Computed values

formula; symmetry; case; method; remark; result
CsSmS2; R-3m; (11-20) surface, 6.2 Å film; DFT (PBEsol); -; electron work function 3.60 eV
Ti2IrSi2 (100) surface; P4/mbm; 9.1-Å-thick slab; DFT (PBEsol); -; theoretical bandgap energy 0.00 eV
TiCoIr; Imma; -; MACE-MPA-0 (machine-learned potential); -; mean atomic volume 14.0 Å³/atom
BaScIrO6; P312; neutral interstitial Ba (Ba(i)), supercell size: 27 atoms, reference: pure elements; DFT-LDA; doubtful: it includes the strain energy of another functional's geometry; E_form -5.40 eV
Al3Ga3N5P; P1; -; r2SCAN meta-GGA; -; CBM effective mass 0.23 m_0
Ta4W3Mo; Pmmm; neutral W vacancy (site 2 of 2), 32-atom cell; r2SCAN+SOC; doubtful: the average over energy may be far from the value at the Fermi level itself, and can even change the other way; DOS within ~0.4 eV of EF 0.829 states/eV per atom
WMo3S6Te2; Pm; neutral Te vacancy (next to 3 Mo), 24-atom cell; TPSS; -; theoretical gap between the highest occupied and lowest unoccupied levels 0.093 eV
K2TaSnO6; Fm-3m; Ge substituting for Sn (Ge(Sn)), site fraction 1/4; DFT (PBEsol); -; DOS within ~0.4 eV of EF 0.474 states/eV per atom
TaCo2Ga; Fm-3m; Nb substituting for Ta, 1 in 8; DFT (PBEsol); -; "length of lattice vector a 5.880 angstrom; average bond length at the dopant site (8 nearest neighbors) 2.553 angstrom; volume change per atom 0.052 %"
ordered Zn0.2Cd0.2Hg0.6S0.2Te0.8; Cm; -; DFT (PBEsol); doubtful: the cell and its end members may not have kept one structure; excess enthalpy over a mechanical mixture of R3m Cd2Hg3STe4 and R3m Zn2Hg3STe4 -2.340 meV atom⁻¹
Mg2Sn2GeO8; C2; -; MS2; doubtful; direction-averaged hole mass mh (harmonic mean) 2.683 m_0
Ga2Si2O7; P21/c; (010) surface, 14.1 Å film; HSE06 hybrid DFT; -; E_vac − E_CBM 4.26 eV
Pd2NiZn; Fm-3m; neutral Ni-on-Pd antisite defect (Ni(Pd)), supercell size: 32 atoms, reference: pure elements; DFT-LDA; doubtful: it includes the strain energy of another functional's geometry; E_form 0.80 eV
TiO; P-62m; Ce substituting for Ti (Ce(Ti)) (6-fold site), doped with 16.7% cerium; optB88-vdW; doubtful: the average over energy may be far from the value at the Fermi level itself, and can even change the other way; DOS within ~0.4 eV of EF 0.469 states/eV per atom
Ga4As3Bi; P-43m; Sb substituting for Bi (Sb(Bi)), site fraction 1/4; r2SCAN meta-GGA; -; substitution energy -0.64 eV
MgCdZnSe3; Imm2; Fe substituting for Zn (Fe(Zn)), site fraction 1/5; r2SCAN meta-GGA; -; "length of lattice vector a 4.179 angstrom; unit cell dimension b 4.183 angstrom; unit cell dimension c 17.78 angstrom; average bond length at the dopant site (4 nearest neighbors) 2.488 angstrom; volume change per atom 0.118 %"
Hf5Si3; P63/mcm; Ga substituting for Si, 1 in 12; r2SCAN meta-GGA; -; "length of lattice vector a 7.870 angstrom; unit cell dimension c 5.493 angstrom; average bond length at the dopant site (11 nearest neighbors) 2.903 angstrom; volume change per atom 0.465 %"
D0c Pt3Al; -; Sb substituting for Pt (Sb(Pt)) (site 1 of 2), site fraction 1/24; DFT (PBEsol); -; substitution energy 0.38 eV
ordered SrS0.25Se0.75; P2/c; -; PET-OMat-S (machine-learned potential); -; enthalpy of formation -2.08 eV/atom
Pd2Te3; R-3m; -; r2SCAN+D3(BJ); -; DOS within ~0.4 eV of EF 0.514 states/eV per atom
CsSnFBr2; P-1; neutral Cs monovacancy (V(Cs)), 30-atom supercell; r2SCAN+rVV10; -; "net μ_spin per cell 1 Bohr magnetons; maximum spin magnetic moment on a single atom 0.132 Bohr magnetons"
ordered Sn0.25Ge0.5Si0.25Se2; P2; -; r2SCAN meta-GGA; -; bulk elastic modulus 19 GPa
Rb2TeBrCl3I2; Cm; -; HSE06 hybrid DFT; -; mean atomic volume 38.9 Å³/atom
D019 MoIr3; -; Fe substituting for Mo (Fe(Mo)), site fraction 1/6; MACE-MPA-0 (machine-learned potential); -; substitution energy 1.15 eV